Simulation summary

CaAg2ZnF8 (C2/m) by LDA -> density of states within about 0.4 eV of the Fermi level 0.408 states/eV per atom
(10-10) Ti6NO surface (P-31c), 8.9 Å thick film by LDA -> density of states within about 0.2 eV of the Fermi level 0.909 states/eV per atom
famatinite-type Cu3SbSe4 by PBEsol -> density of states within about 0.4 eV of the Fermi level 0.391 states/eV per atom
CrIrAl2 (Fm-3m) by r2SCAN -> density of states within about 0.4 eV of the Fermi level 0.320 states/eV per atom, spin polarisation near the Fermi level 45.37 %, largest spin moment on one atom 3.229 μB
(100) HfGeS surface (P4/nmm), 7.2 Å thick film by HSE06 (remark: doubtful: it includes the strain energy of another functional's geometry) -> surface energy 1.18 J/m²
(110) Nb5Mo4Co surface (P4/mmm), 4.5 Å thick film by r2SCAN -> work function 4.42 eV
Cs2AgCoI6 (P-3m1) by r2SCAN -> mean electron effective mass 1.18 electron masses
Fr2NaAsBr6 (Fm-3m), Ti substituting for As, 1 in 4 by OFR2 (remark: doubtful: the run may have ended in a false, metastable or unconverged electronic or spin state) -> substitution energy -3.42 eV
(100) MgHfBi surface (P4/nmm), 8.7 Å thick film by optB88-vdW -> density of states within about 0.2 eV of the Fermi level 0.380 states/eV per atom
Au4In2Sb (P21/m), neutral vacancy on the Au sublattice (8-fold site), cell size N_atoms = 28 by PBEsol -> density of states within about 0.4 eV of the Fermi level 0.404 states/eV per atom
TaIr (I41/amd) by PBEsol -> density of states within about 0.4 eV of the Fermi level 0.596 states/eV per atom
NbTi3O8 (C2/m) by GFN1-xTB (tight binding) -> density of states within about 0.4 eV of the Fermi level 0.588 states/eV per atom
RaIrPtSe6 (P312) by mBEEF (remark: doubtful: it includes the strain energy of another functional's geometry) -> formation energy -0.47 eV per atom
(110) RuCuGa2 surface (P4/mmm), 6.6 Å thick film by TM -> calculated band gap 0.00 eV
SrNi2Sb2 (P4/nmm), neutral vacancy on the Ni sublattice (5-fold site), 30-atom supercell, referenced to the pure elements by r2SCAN -> formation energy 0.35 eV
Hf4Bi2SbAs (P-3m1), P replacing As, 1-in-4 replacement by PBEsol -> density of states within about 0.4 eV of the Fermi level 0.316 states/eV per atom
(100) Cr5Al surface (Cmmm), 8.2 Å thick film by SevenNet-l3i5 (machine-learned potential) -> surface energy 2.93 J/m²
CoNi3Al4 (Cmmm), Zn substituting for Al, 6.25% Zn by PBEsol (remark: doubtful) -> net spin moment of the cell 1.197 μB
Ru2GaB (C2/c) by HSE06 -> density of states within about 0.4 eV of the Fermi level 0.265 states/eV per atom
BaAg2BiAs (P4/nmm), (100) surface, 7.0 Å film by HSE06 (remark: doubtful: it includes the strain energy of another functional's geometry) -> surface energy 0.58 J/m²
Hf4Nb2Al3C3 (C2/c), neutral vacancy on the C sublattice (site 2 of 2), cell size N_atoms = 24 by PBEsol -> density of states within about 0.4 eV of the Fermi level 0.510 states/eV per atom
Ca4Pt2Pd (R-3m), (10-11) surface, 8.3 Å film by r2SCAN -> mean distance to the nearest neighbour 2.839 Å, distance between the film's outermost nuclei 7.364 Å, shortest distance between two atoms 2.744 Å
PdAgO2 (P2/m) by r2SCAN -> bulk modulus 135 GPa
InGa2Te2Se (Cm) by r²SCAN+D3(BJ) -> mean distance from Te to its 3 nearest neighbours 2.721 Å